Computed values

Ti7Co6 (space group R-3m) by MACE-MPA-0 (machine-learned potential) → shear modulus (Hill average) 54.32 GPa, Young's modulus (Hill average) 145.3 GPa, elastic constant C11 249.5 GPa, elastic constant C12 99.85 GPa, elastic constant C13 107.1 GPa, elastic constant C33 219.0 GPa
AlAu2CaGa, (100) surface slab, thickness ≈ 8 Å, Zn substituted for the outermost Al by HSE06 → work function 3.70 eV
Cu2Si2Zr (space group I4/mmm), (100)-oriented surface, 9.3-Å-thick slab by r2SCAN → work function 4.73 eV
GeO6V2 (space group C2/m), (100)-oriented surface, 20.6-Å-thick slab by HSE06 (remark: doubtful: it includes the strain energy of another functional's geometry) → surface energy 0.58 J/m2